Q: What does ωB97X-D3(BJ) give for gaseous RhH2(SiHCl2)(PF3)3?
A: The molecular dipole moment is 3.11 D.

Q: What does ωB97M-V without VV10//ωB97X-D3(BJ) give for gaseous IrCp(vtms)(CO) (name: carbonyl(cyclopentadienyl)(vinyltrimethylsilane)iridium)?
A: The molecular dipole moment is 2.53 D.

Task: estimate the ωB97M-V without VV10//ωB97X-D3(BJ) result for gaseous RhCp(CO)(thf) (name: carbonyl(cyclopentadienyl)(tetrahydrofuran)rhodium).
Answer: molecular dipole moment 4.31 D

Q: What does ωB97X-D3(BJ) give for gaseous MoH(NH2NH)(EtCp)2?
A: The molecular dipole moment is 2.59 D.

Task: estimate the ωB97X-D3(BJ) result for gaseous SiCl3N(C(CH3)(NCH(CH3)2))(CH(CH3)2).
Answer: molecular dipole moment 7.33 D

Task: estimate the ωB97M-V without VV10//ωB97X-D3(BJ) result for gaseous SbH(iPr)2 (name: hydridodiisopropylantimony).
Answer: molecular dipole moment 1.03 D

Q: What does ωB97X-D3(BJ) give for gaseous SiH3SCH3?
A: The molecular dipole moment is 1.46 D.

Q: What does ωB97X-D3(BJ) give for gaseous In(CH3CH2O)?
A: The molecular dipole moment is 1.59 D.

Task: estimate the ωB97M-V without VV10//ωB97X-D3(BJ) result for gaseous PtCl2(tmeda) (name: dichloro(tetramethylethylenediamine)platinum).
Answer: molecular dipole moment 11.37 D

Task: estimate the ωB97X-D3(BJ) result for gaseous Pt(CH3)(OH)(CO)2.
Answer: molecular dipole moment 2.02 D

Task: estimate the ωB97X-D3(BJ) result for gaseous Hf(CH3)2(NH2)Cp.
Answer: molecular dipole moment 1.53 D

Q: What does ωB97X-D3(BJ) give for gaseous Co(SiHCl2)Cl (remark: a ground state's spin is unsure)?
A: The molecular dipole moment is 2.60 D.

Q: What does ωB97X-D3(BJ) give for gaseous Ta(OOH)I4?
A: The molecular dipole moment is 2.04 D.

Task: estimate the ωB97X-D3(BJ) result for gaseous Cu(NH2NH)(dmap) (dmap: 1-dimethylamino-2-propoxide).
Answer: molecular dipole moment 3.46 D

Task: estimate the ωB97X-D3(BJ) result for gaseous Ti(CH3)Cp2I.
Answer: molecular dipole moment 4.71 D

Q: What does ωB97X-D3(BJ) give for gaseous Mo(NH2O)(acac)2(OH) (acac: acetylacetonate)?
A: The molecular dipole moment is 1.77 D.

Q: What does ωB97M-V without VV10//ωB97X-D3(BJ) give for gaseous YCl2(NiPr2) (name: dichloro(diisopropylamido)yttrium)?
A: The molecular dipole moment is 4.30 D.

Q: What does ωB97X-D3(BJ) give for gaseous Ti(CH3CH(CH3)O)3Cl?
A: The molecular dipole moment is 4.19 D.

Task: estimate the ωB97X-D3(BJ) result for gaseous MoH(SH)Cl4 (remark: a species has a lower, rearranged form).
Answer: molecular dipole moment 3.30 D

Q: What does ωB97X-D3(BJ) give for gaseous Ti(CH3O)2F2?
A: The molecular dipole moment is 4.18 D.

Q: What does ωB97M-V without VV10//ωB97X-D3(BJ) give for gaseous Cu(hfac)2 (name: bis(hexafluoroacetylacetonato)copper)?
A: The molecular dipole moment is 0.00 D.

Task: estimate the ωB97X-D3(BJ) result for gaseous Ru(NH2)2F3.
Answer: molecular dipole moment 4.14 D

Task: estimate the ωB97X-D3(BJ) result for gaseous Al(C2H5)(CH3O)2.
Answer: molecular dipole moment 1.13 D

Q: What does rev-vdW-DF2 give for gaseous Mg2(C8H17N2)4 (C8H17N2 has SMILES CC[N-]C(C)=NC(C)(C)C) (corresponding to the crystal of space group P21/c with a primitive cell of 4 formula units, using an ordered model of the disorder)?
A: The molecular dipole moment is 0.07 D, the average Mg–N bond length is 2.167 Å and the mean bridged Mg-Mg distance is 3.065 Å.

Task: estimate the ωB97X-D3(BJ) result for gaseous RuO(OH)3F.
Answer: molecular dipole moment 2.19 D

Q: What does ωB97X-D3(BJ) give for gaseous PtH(SiCl3)Cl2(CO) (remark: a species has a lower, rearranged form)?
A: The molecular dipole moment is 4.40 D.

Q: What does ωB97X-D3(BJ) give for gaseous RuOCl4?
A: The molecular dipole moment is 1.09 D.

Task: estimate the rev-vdW-DF2 result for gaseous Ba2(C9H10BN6)4 (C9H10BN6 has SMILES c1cnn([BH-](n2cccn2)n2cccn2)c1) (corresponding to the crystal of space group C2/c with a primitive cell of 2 formula units, using an ordered model of the disorder).
Answer: molecular dipole moment 0.00 D, lowest harmonic wavenumber 7 1/cm, average Ba–N bond length 2.931 Å and average Ba–C bond length 3.198 Å

Q: What does rev-vdW-DF2 give for gaseous ZrC10H27N3Si, the monomer of Zr2(C6H15NSi)2(NMe2)4 (C6H15NSi has SMILES CC[Si]([N-2])(CC)CC) (from the crystal, s.g. P21/c, 2 f.u./primitive cell, hypothetical packing copied from the Ti compound)?
A: The molecular dipole moment is 4.42 D and the lowest harmonic wavenumber is 14 1/cm.

Q: What does ωB97X-D3(BJ) give for gaseous SiBr(N(CH3)2)3?
A: The molecular dipole moment is 2.69 D.

Task: estimate the ωB97M-V without VV10//ωB97X-D3(BJ) result for gaseous LaCl3(PMe3) (name: trichloro(trimethylphosphine)lanthanum).
Answer: molecular dipole moment 2.26 D

Q: What does ωB97X-D3(BJ) give for gaseous PtH(GeH3)(CH3)2(CO)2?
A: The molecular dipole moment is 1.83 D.